First-principles data

## WMn2Si in Cmmm
HSEsol results
shear modulus (Hill average): 193.6 GPa
Young's modulus (Hill average): 482.3 GPa
elastic constant C11: 546.1 GPa
elastic constant C12: 213.6 GPa
elastic constant C13: 178.8 GPa
elastic constant C33: 608.8 GPa

## Ni6PdCo5 in Cmmm
PET-OMat-S (machine-learned potential) results
shear modulus (Hill average): 89.41 GPa
Young's modulus (Hill average): 231.5 GPa
Poisson's ratio (Hill average): 0.295
longitudinal speed of sound in a polycrystal: 5.755 km/s
transverse speed of sound in a polycrystal: 3.105 km/s
elastic Debye temperature: 460.6 K